Simulation summary

Formula  Symmetry  Case  Theory  Result
tetragonal Ir5Rh4  I4/mmm  (001)-oriented surface, 7.6 Å thick film  DFT-PBEsol  density of states within about 0.2 eV of the Fermi level 1.537 states/eV per atom
L21 MnCo2Al  -  As_Al defect, 1 in every 8 substituted  DFT (r2SCAN)  lattice constant a 5.667 Å; mean distance from the doped site to its 8 nearest neighbours 2.420 Å; change in volume per atom 0.290 %
NbNiCuAl  F-43m  (110) surface, 6.3 Å film  SevenNet-0 (machine-learned potential)  surface energy 1.4 J/m2
monoclinic Zr4AsS5  C2/m  -  SevenNet-0 (machine-learned potential)  volume 22 Å³/atom